Simulation summary

* B diffusion step at the model B Si(001)–SiO2 boundary (pathway Si3+–Si3+–O, entry 1, r(Si–Si) = 2.26 Å, θ(Si–O–Si) = 123°): PET-MAD (a learned potential) net energy change on hopping -2.20 eV, activation barrier Ea for the diffusion jump 0 eV
* single carbon atom migrating along the O–Si⁴⁺–O linkage around site 8 (Si–O–Si angles 129° and 153°) at the model A Si(110)–SiO2 interface subjected to +4.0% strain: HSE06 (VASP, on a learned potential's structure) net energy change on hopping -0.653 eV, activation barrier Ea for the diffusion jump 1.97 eV
* O hopping along Si³⁺-Si³⁺-O at a Si(001)/SiO2 interface, model B (entry 1: Si-Si 2.26 Å, Si-O-Si 123°) at -6.0% strain: HSE06 net energy change on hopping 6.41 eV, activation barrier Ea for the diffusion jump 6.99 eV
* B migration along Si²⁺–O–Ge (Ge on the Si⁴⁺ site) at the Si(001)/SiO2 interface (model B, across 21, Si–O–Si bond angle 150°): HSE06 (VASP, on a learned potential's structure, mesh: 2) net energy change on hopping -0.603 eV, activation barrier Ea for the diffusion jump 0 eV
* O–Si⁴⁺–O migration pathway for Al around site 79 of amorphous SiO2 sample A (Si–O–Si angles of 137° and 138°): r²SCAN (VASP, on a learned potential's structure) net energy change on hopping 0.157 eV, activation barrier Ea for the diffusion jump 1.38 eV
* Ge hopping along O-Si⁴⁺-O in amorphous SiO2, model G (around 77: Si-O-Si 133° and 142°): PET-MAD (a learned potential) net energy change on hopping 0.299 eV, activation barrier Ea for the diffusion jump 1.79 eV
* O hopping along CH2(for O)-Ge(for Si⁴⁺)-CH2(for O) in amorphous SiO2, model B (around 1: Si-O-Si 117° and 130°) at -2.1% strain: PET-MAD (a learned potential) net energy change on hopping 0.207 eV, activation barrier Ea for the diffusion jump 4.19 eV
* Si hop at the Si(110)/SiO2 interface (model A, ε = -0.1%, path 1 across C_(Si³⁺)–O–Si⁴⁺, θ(Si–O–Si) = 125°): PET-MAD (a learned potential) net energy change on hopping 1.78 eV, activation barrier Ea for the diffusion jump 1.86 eV
* nitrogen diffusion via Si⁰–Si³⁺–CH2, with CH2 substituted for O, in Si(110)/SiO2 interface model A (entry 19: d(Si–Si) = 2.37 Å, ∠Si–O–Si = 139°): HSE06 (VASP, on a learned potential's structure) net energy change on hopping 2.20 eV, activation barrier Ea for the diffusion jump 3.80 eV